According to G₀W₀@r2SCAN, CaZrO3 (R-3) (start: r²SCAN) has a smallest direct quasiparticle gap from G0W0 on top of r2SCAN of 7.36 eV and a G₀W₀/r²SCAN gap difference E$_g$(direct) − E$_g$(fundamental) of 0.02 eV.